Relaxed structures from a DFT study of the reaction PtCl2(CO)2* → PtCl(CO)2* + Cl* on Si-terminated PtSi(011) (axes b < a < c) precovered with 5.7 I per nm²

They can include metastable forms and reference structures, such as a clean host or a free molecule. Learned potentials proposed many of the starting structures, and made any amorphous part.

A slab (I9Pt48Si48), relaxed in rev-vdW-DF2 with the first 48 atoms held:
105
Lattice="13.2958 0 0 -5.9615 11.8844 0 0 0 27.5" pbc="T T F"
Si 6.135 1.099 6
Si 12.101 1.52 6
Si 1.321 4.07 6
Si 7.286 4.491 6
Si -3.494 7.041 6
Si 2.472 7.462 6
Si 4.988 10.012 6
Si -2.342 10.433 6
Pt 3.877 0.831 6.859
Pt 8.06 2.352 6.859
Pt -0.938 3.802 6.859
Pt 3.245 5.323 6.859
Pt 7.544 6.773 6.859
Pt -1.569 8.294 6.859
Pt 2.729 9.744 6.859
Pt 6.912 11.265 6.859
Pt 10.164 0.376 7.21
Pt 1.167 1.826 7.21
Pt 5.35 3.347 7.21
Pt 9.648 4.797 7.21
Pt 0.535 6.318 7.21
Pt 4.834 7.768 7.21
Pt -4.279 9.289 7.21
Pt 0.019 10.739 7.21
Si 7.906 0.108 8.069
Si 10.422 2.658 8.069
Si 3.091 3.079 8.069
Si 5.607 5.629 8.069
Si -1.723 6.051 8.069
Si 0.793 8.601 8.069
Si 6.758 9.022 8.069
Si -4.021 11.572 8.069
Si 4.608 0.151 9.099
Si 7.124 2.701 9.099
Si -0.206 3.122 9.099
Si 2.31 5.672 9.099
Si 8.275 6.093 9.099
Si -2.505 8.643 9.099
Si 3.461 9.065 9.099
Si 5.977 11.615 9.099
Pt 0.567 0.984 9.958
Pt 4.866 2.433 9.958
Pt 9.049 3.955 9.958
Pt 0.051 5.405 9.958
Pt 4.234 6.926 9.958
Pt 8.533 8.376 9.958
Pt -0.58 9.897 9.958
Pt 3.719 11.347 9.958
Pt 6.938 0.47 10.257
Pt 11.181 1.954 10.273
Pt 2.126 3.44 10.267
Pt 6.366 4.955 10.287
Pt -2.683 6.401 10.267
Pt 1.549 7.902 10.272
Pt 5.806 9.376 10.286
Pt -3.277 10.874 10.315
Si 2.846 1.3 11.103
Si 8.933 1.651 11.08
Si -1.954 4.261 11.09
Si 4.117 4.624 11.084
Si -0.691 7.588 11.081
Si 1.704 10.212 11.079
Si 7.783 10.548 11.127
Si 6.523 7.252 11.168
Si 9.208 7.568 12.221
Si 4.378 10.553 12.245
Si -0.443 1.234 12.282
Si 5.534 1.638 12.265
Si 8.044 4.21 12.282
Si 0.733 4.597 12.29
Si 3.207 7.148 12.274
Si -1.606 10.124 12.282
Pt 5.155 8.3 13.015
Pt 0.389 11.319 13.039
Pt 10.494 0.975 13.065
Pt 1.561 2.394 13.065
Pt 5.721 3.953 13.057
Pt 10.039 5.368 13.059
Pt 0.887 6.913 13.065
Pt 3.587 0.419 13.184
Pt 7.831 1.915 13.166
Pt -1.234 3.397 13.186
Pt 3.044 4.868 13.184
Pt -1.779 7.842 13.176
Pt 2.417 9.351 13.173
Pt -3.93 9.831 13.17
Pt 6.707 10.889 13.191
Pt 7.302 6.397 13.286
Si 3.851 2.711 14.108
Si 9.775 3.147 14.114
Si -0.978 5.685 14.118
Si 5.019 6.1 14.132
Si 0.152 9.091 14.116
Si 2.643 11.642 14.097
Si 1.331 0.162 14.156
Si 8.081 8.325 14.549
I 6.041 9.58 15.609
I 4.65 2.17 16.39
I 0.902 0.701 16.541
I 9.063 3.478 16.453
I -0.373 5.192 16.464
I 4.197 6.265 16.471
I -0.483 9.435 16.473
I 3.024 11.348 16.536
I 9.202 7.617 16.654
